Calculated properties

[ωB97M-V//r²SCAN+rVV10] TMA on Ge(111) whose top Ge atoms each carry one H, 0.80 intact molecules per nm² (remark: not checked against measurements): adsorption energy relative to half a TMA dimer in the gas phase = 0.02 eV
[rev-vdW-DF2//r²SCAN+rVV10] bare GaN(0001)-2×2 surface with Ga adatoms, reaction InCH3(g) → InCH3* (adsorption of a growth species), A = 1.05 nm² per surface cell (remark: not checked against measurements): adsorption energy (negative values indicate binding) = -2.19 eV
[RPBE-D3//r²SCAN+rVV10] AlCl3 adsorbed on the clean α-Al2O3(1-102) surface, 0.82 intact molecules per nm² (remark: not checked against measurements): Ead referenced to 0.5 Al2Cl6 = -2.45 eV